DFT results

When Ga₂SSe₂ (I4₁md, no. 109) is calculated with HSE06+BSE, the 50th-percentile optical transition energy is 5.468 eV.
When Co2Ir2Rh (P4/m) (1 + 1 superlattice) is calculated with DFT-PBEsol, the average volume per atom is 12.5 Å3/atom.
When Nb₄Te₄SeS (Cm, no. 8) (1 + 1 superlattice) is calculated with GAM, the calculated energy band gap is 0.00 eV.
When Ba₃PtPd₄Au₄ intermetallic (C2/m, no. 12) (1 + 1 superlattice) is calculated with r²SCAN+SOC (remark: doubtful: it includes the strain energy of another functional's geometry), the ΔEf is -0.64 eV/atom.
We ran BLYP on the aluminum bismuth telluride Al₃BiTe₂ (I4/mmm, no. 139) (remark: doubtful: it includes the strain energy of another functional's geometry) and found that its ΔEf is -0.12 eV/atom.
When Au₂Ga intermetallic (I4/mmm, no. 139) is calculated with AM05, the density of states within about 0.4 eV of the Fermi energy is 0.293 states/eV per atom.
When the magnesium phosphide MgP₂ (I4₁22, no. 98) is calculated with MACE-MPA-0 (machine-learned potential), the average volume per atom is 21.5 Å3/atom.
We ran DFT (LDA) on the barium magnesium copper antimonide Ba₂MgCu₃Sb₄ (P-4m2, no. 115) and found that its calculated energy band gap is 0.00 eV.
We ran DFT (LDA) on an isolated sheet of Te₂Se (two layers, parallel, Te over Te) (remark: doubtful: a label or description may not fit the structure that was computed) and found that its ionization energy is 5.78 eV.
When Ir₂Co₃ intermetallic (I4/mmm, no. 139) is calculated with DFT-PBEsol, the average volume per atom is 11.9 Å3/atom.
We ran DFT-HSE06 on EuAgAs (P63/mmc) and found that its spin polarization around the Fermi energy is 89.87 % and its max. atomic spin moment ms is 6.714 μB.
We ran DFT-r2SCAN on MnSe (P63/mmc) (remark: not the ground state; doubtful: it relaxed to a cell whose proportions differ from the given one's by over 8%) and found that its net spin moment is 2.50 μB/atom.
When the zirconium tantalum nickel silicide ZrTa₂NiSi₄ (Pm, no. 6) is calculated with DFT-r2SCAN, the density of states within about 0.4 eV of the Fermi energy is 0.335 states/eV per atom.
We ran DFT-PBEsol on Ti₂Al₃Pt₃ intermetallic (R-3m, no. 166) (1 + 1 superlattice) and found that its density of states within about 0.4 eV of the Fermi energy is 0.616 states/eV per atom, its G_VRH is 83.51 GPa, its E_VRH is 217.5 GPa, its ν_VRH is 0.302, its vL (polycrystal) is 5.271 km s⁻¹ and its aggregate shear-wave velocity VS is 2.805 km s⁻¹.
When Ce2O3 (P-3m1) is calculated with DFT-PBEsol, the max. atomic spin moment ms is 0.888 μB.
When HgCdSTe (R3m) is calculated with r²SCAN+D3(BJ) (remark: doubtful: it includes the strain energy of another functional's geometry), the ΔEf is -0.36 eV/atom.
When the titanium gallium oxide Ti₂GaO (P6₃/mmc, no. 194) is calculated with SevenNet-0 (machine-learned potential), the compression modulus is 131 GPa.
When Au₂Ce₂SiGe (P3m1, no. 156) (1 + 1 superlattice) is calculated with DFT-PBEsol, the max. atomic spin moment ms is 0.728 μB.
We ran r²SCAN+SOC on the hafnium silver mercury nitride Hf₄AgHgN₂ (P-6m2, no. 187) (1 + 1 superlattice) and found that its average volume per atom is 16.3 Å3/atom.
We ran DFT (LDA) on Co₄Fe₂AlGa intermetallic (P4/mmm, no. 123) (1 + 1 superlattice) and found that its average volume per atom is 10.8 Å3/atom.
We ran DFT-HSE06 on Nb2Mo5W5 (P2/c) (2 + 2 superlattice) and found that its average volume per atom is 15.9 Å3/atom.
When Pt₆PdCoSi₂Ge₂ (P1, no. 1) (2 + 2 superlattice) is calculated with DFT-PBEsol, the average distance between Si and its 7 nearest neighbours is 2.452 Å.
We ran PBEsol+SOC on the cerium silver germanide CeAgGe (P6₃mc, no. 186) and found that its net spin moment is 0.32 μB/atom.
When Y₁₀BC (P2/m, no. 10) (1 + 1 superlattice) is calculated with DFT-r2SCAN, the ΔEf is -0.09 eV/atom.